DFT results

Formula, Space group, Functional, Palladium 4d occupation number per atom, DOS-weighted average of E − EF over occupied Pd 4d states [eV], Indium 5s occupation number per atom, DOS-weighted average of E − EF over occupied In 5s states [eV], Indium 5p occupation number per atom, DOS-weighted average of E − EF over occupied In 5p states [eV]
CaPd2In4, Pnma, r2SCAN, 9.4, -3.25, 1.2, -5.61, 2.1, -2.92